{"compound": "VAs2", "space_group": "C2/m", "system": "(10-1) surface", "method": "r2SCAN", "surface formation energy [J m-2]": 1.0}
{"compound": "Ag(111) on HfO2(111) (baddeleyite structure)", "method": "r2SCAN+rVV10 with HSE06 band edges", "n-SBH [eV]": 1.80}
{"compound": "lanthanum fluorosulfide (001) deposited on magnesium germanium arsenide (110), fit 3", "method": "r2SCAN+rVV10 with HSE06 band edges", "valence band offset ΔE_v (positive if lower in MgGeAs₂) [eV]": -2.08, "conduction band offset ΔE_c (positive if lower in MgGeAs₂) [eV]": -1.24}
{"compound": "P63mc Ru7B3(0001) on P-3m1 AgScSe2(0001), fit 3", "method": "r2SCAN+rVV10 with HSE06 band edges", "remark": "this method failed a lab check: a barrier's change between two metals on one substrate", "n-SBH [eV]": 0.560, "p-SBH [eV]": 0.791}
{"compound": "interface of ZnₓCd₁₋ₓTe (x = 0.125) with HgₓMg₁₋ₓTe (x = 0.5625) grown on Zn₀.₂₅Cd₀.₇₅Te(001)", "method": "HSE06+SOC", "conduction band offset ΔE_c (positive if lower in Zn₀.₁₂₅Cd₀.₈₇₅Te) [eV]": -0.323, "valence band offset ΔE_v (positive if lower in Hg₀.₅₆₂₅Mg₀.₄₃₇₅Te) [eV]": 0.00179, "calculated band gap E_g of Zn₀.₁₂₅Cd₀.₈₇₅Te [eV]": 1.30, "calculated band gap E_g of Hg₀.₅₆₂₅Mg₀.₄₃₇₅Te [eV]": 0.982}
{"compound": "disilicon dinitride oxide (110)/rhombohedral gallium oxide (011̄2) interface", "method": "r2SCAN+rVV10", "work of separation W_sep [J m-2]": 3.00, "minimum distance across the interface d_min [Å]": 1.67, "potential step due to the interface dipole [eV]": 0.822}
{"compound": "PdCoO₂(0001)/silicon(111) interface", "method": "r2SCAN+rVV10", "minimum distance across the interface d_min [Å]": 2.22, "potential step due to the interface dipole [eV]": -0.126}
{"compound": "aluminum(110)/chromium dioxide (110) interface, fit 4", "method": "r2SCAN+rVV10", "work of separation W_sep [J m-2]": 2.79, "minimum distance across the interface d_min [Å]": 1.72, "interfacial contact potential [eV]": -1.83}
{"compound": "indium(101)–hafnium oxide (101) (tetragonal zirconia structure) interface", "method": "r2SCAN+rVV10", "remark": "this method failed a lab check: a work of adhesion's change between two substrates", "work of separation W_sep [J m-2]": 0.540, "work of adhesion (lesser of the work of separation and twice the metal surface energy) [J m-2]": 0.537, "contact angle [degrees]": 87.7}
{"compound": "titanium monosilicide (210)/SrP(101̄0) interface", "method": "r2SCAN+rVV10", "remark": "this method failed a lab check: work of separation", "work of separation W_sep [J m-2]": 1.58}
{"compound": "Mo0.75W0.25S2 on PtTeSe", "method": "r2SCAN+rVV10 with HSE06 band edges", "conduction band offset ΔE_c (positive if lower in PtTeSe) [eV]": 0.421}
{"compound": "In0.4375Ga0.5625P/AlAs on GaAs(001)", "method": "HSE06+SOC", "conduction band offset ΔE_c (positive if lower in In₀.₄₃₇₅Ga₀.₅₆₂₅P) [eV]": -0.0773, "valence band offset ΔE_v (positive if lower in AlAs) [eV]": 0.0938, "calculated band gap E_g of In₀.₄₃₇₅Ga₀.₅₆₂₅P [eV]": 1.95, "calculated band gap E_g of AlAs [eV]": 1.97}
{"compound": "germanium(111) contacted by Hf₃Si₂", "method": "r2SCAN with HSE06 band edges", "n-SBH [eV]": 0.671, "p-SBH [eV]": -0.0183}
{"compound": "Fm-3m Na2S(111) on R-3m NaLuS2(0001)", "method": "r2SCAN+rVV10 with HSE06 band edges", "valence band offset ΔE_v (positive if lower in NaLuS₂) [eV]": 0.215, "conduction band offset ΔE_c (positive if lower in NaLuS₂) [eV]": 0.553}
{"compound": "Gd₂BiO₂(001)/titanium carbide (100) interface, fit 2", "method": "r2SCAN+rVV10", "work of separation W_sep [J m-2]": 2.24, "minimum distance across the interface d_min [Å]": 2.58, "interfacial contact potential [eV]": -0.724}
{"compound": "pentatungsten trisilicide (101) contact to silicon disulfide (100)", "method": "r2SCAN+rVV10 with HSE06 band edges", "remark": "this method failed a lab check: a barrier's change between two metals on one substrate", "n-SBH [eV]": 1.50, "p-SBH [eV]": 2.38}